{"compound": "P3RbZn4", "space_group": "P4/mmm", "system": "electron transport", "method": "r2SCAN with spin–orbit coupling", "remark": "The undoped crystal's own electrons and holes change the coefficient by 10 μV/K or more up to 10¹⁸ per cm³ at 600 K and up to 10¹⁹ at 900 K, and the second set's often at heavier doping and lower temperature too. Those values hang on the gap, and on giving electrons and holes the same relaxation time. r2SCAN usually makes a gap too narrow. HSE06 gives these bands a gap of 0.96 eV", "S at carrier concentration 1e+18 cm⁻³ and T = 300 K [uV/K]": -414, "S at carrier concentration 1e+19 cm⁻³ and T = 300 K [uV/K]": -218, "S at carrier concentration 1e+20 cm⁻³ and T = 300 K [uV/K]": -49}